{"formula": "LuGaO3", "sg": "R3c", "case": "(11-20) surface, 5.4 Å film", "xc": "r2SCAN+D3(BJ)", "VBM depth below vacuum [eV]": 6.6}
{"formula": "silicon disulfide (SiS₂)", "case": "(110)-cut slab, approx. thickness 14 Å, O instead of the outermost S", "xc": "HSE", "theoretical bandgap energy [eV]": 4.3}
{"formula": "Zr₂CN", "sg": "P4/mmm, #123", "case": "neutral N vacancy, 32-atom cell, chemical potentials of the pure elements", "xc": "r²SCAN", "defect formation enthalpy ΔHf [eV]": 3.9}
{"formula": "ScB₂N₃", "sg": "C2/m, #12", "xc": "SevenNet-0 (machine-learned potential)", "volume per atom [Å^3/atom]": 9}
{"formula": "digold trisulfide (Au₂S₃)", "sg": "Fdd2, #43", "case": "(010)-oriented surface, film 7.1 angstroms in thickness", "xc": "MACE-MPA-0 (machine-learned potential)", "γ_surf [J/m^2]": 0.4}
{"formula": "Al₃V₂As₃", "sg": "R32, #155", "case": "Mg at the Al position, Mg doping level: 8.33%", "xc": "GGA-PBEsol", "lattice constant a [Å]": 6.843, "unit-cell parameter c [Å]": 9.047, "avg. dopant–NN distance (14 neighbors) [Å]": 2.927, "change in average atomic volume [%]": 0.848}
{"formula": "Au₉HgSn₂", "sg": "C2, #5", "case": "(100)-oriented surface, film 4.4 angstroms in thickness", "xc": "PET-MAD-S 1.6 (machine-learned potential)", "γ_surf [J/m^2]": 0.7}
{"formula": "TlIn₃SbBi₃", "sg": "Amm2, #38", "case": "Zn at the In position (4-fold site), Zn doping level: 16.7%", "xc": "GGA-PBE", "lattice constant a [Å]": 4.939, "b-axis length [Å]": 9.810, "unit-cell parameter c [Å]": 10.03, "avg. dopant–NN distance (4 neighbors) [Å]": 2.932, "change in average atomic volume [%]": -1.850}
{"formula": "Cd₂SO", "sg": "P-4m2, #115", "xc": "SevenNet-l3i5 (machine-learned potential)", "remark": "doubtful: the cell and its end members may not have kept one structure", "enthalpy of mixing ΔH_mix from the F-43m end members CdO and CdS [meV/atom]": 54.84}
{"formula": "CrB-type calcium monosilicide", "case": "(001)-oriented surface, film 7.7 angstroms in thickness", "xc": "GGA-PBEsol", "DOS within ~0.2 eV of EF [states/eV per atom]": 0.495}
{"formula": "GeSi3", "sg": "P3m1", "case": "(11-20) surface, 7.7 Å film, hydrogen-capped", "xc": "HSE06@PBE", "EA [eV]": 2.9}
{"formula": "rock salt strontium sulphide", "sg": "Fm-3m, #225", "xc": "GGA-PBEsol", "ΔHf [eV/atom]": -2.2, "experiment": "formation enthalpy = -472.4 kJ/mol (298 K)"}